First-principles data

* HN(CH3)2 on N/Ti-terminated TiN(100): r2SCAN+rVV10//rev-vdW-DF2 (remark: the same calculation in rev-vdW-DF2 missed its lab check) surface binding energy of the adsorbate, E_b (negative if bound) -1.15 eV, ΔE_f (vs. CH4(g), NH3(g), H2(g)) 0.96 eV
* trifluoroacetylacetone (enol) adsorbed on amorphous HfO2 with 6.7 OH per nm², coverage 0.84 per nm², intact: ωB97M-V//r2SCAN+rVV10 (remark: not checked against measurements; one small patch, and a learned potential made the glass; at best metastable, as a reacted form is lower in r2SCAN+rVV10) adsorption energy, negative when adsorption is favourable -1.41 eV
* H2O adsorbed on Si-terminated HfSi(210) (axes b < c < a): r2SCAN+rVV10//rev-vdW-DF2 (remark: the same calculation in rev-vdW-DF2 missed its lab check) surface binding energy of the adsorbate, E_b (negative if bound) -1.10 eV
* Mo(CO)6 adsorbed on amorphous Si3N4 with 4.3 NH2 and 4.3 NH per nm², non-dissociative adsorption, θ = 0.86 nm⁻²: RPBE-D3//r2SCAN+rVV10 (remark: not checked against measurements; one small patch, and a learned potential made the glass; the surface is metastable, as it has a lower form; at best metastable, as a reacted form is lower in r2SCAN+rVV10) adsorption energy, negative when adsorption is favourable -0.56 eV